WF₆ adsorbed at the bare (100) facet of ZrN, adsorbed as the whole molecule, 0.73 per square nanometre / vdW-DF2 / shortest bond from adsorbate F to surface Zr 2.17 Å